DFT results

Q: What does r²SCAN shifted to the HSE06 gap give for NaS4SiTb [P21/m] (remark: 4f levels left out)?
A: The onset of direct absorption at 1 per μm is 3.92 eV, the theoretical onset above band gap is 0.58 eV, the onset of direct absorption at 10 per μm is 4.47 eV, the direct absorption at 589 nm is 0.00 per μm and the efficiency of an ideal solar cell 0.5 μm thick by direct absorption is 0.3 %.